Computed values

The reaction Mo(cht)(CO)3 → C10H7MoO3* + H* (by C-H scission; Mo(cht)(CO)3 = tricarbonyl(cycloheptatriene)molybdenum) on W (110), bare (surface cell area 1.13 nm²) was studied in optB88-vdW//r2SCAN+rVV10 (remark: not checked against measurements), where its annealed-surface reaction energy, separated reactants to adsorbed products equals -5.76 eV.
gaseous GeI2⁻ (doublet, anion of: diiodogermylene) was studied in ωB97X-D3(BJ), where its centre-to-ligand Ge–I distance equals 2.651 angstrom and its ∠I–Ge–I equals 99 deg.
Within HSE06 hybrid DFT, the titanium interstitial in rhombohedral AlF₃ (remark: the guest may have taken a host atom's site) is found to have a shortest Ti–F bond length, q = +4 of 1.78 angstrom.
Within r2SCAN+rVV10, Mg-doped m-HfO₂ (P21/c), 3.12 cat% Mg, with 1.56% compensating O vacancies (epitaxially strained to the (001) plane of the polar phase at -2% biaxial strain, in its own lowest-energy orientation, single Hf₃₁MgO₆₃ SQS) (remark: not checked against measurements) is found to have an orientationally averaged static dielectric constant, clamped cell of 16.2, a clamped out-of-plane static dielectric constant with the long axis normal to the film and the 2-fold axis in-plane of 14.2, an average ion-clamped dielectric constant ε∞ of 4.55, a smallest principal component of the clamped static dielectric tensor of 13.7, a middle eigenvalue of the static dielectric tensor at fixed strain of 17.0 and a greatest principal value of the static relative permittivity tensor at zero strain change of 17.9.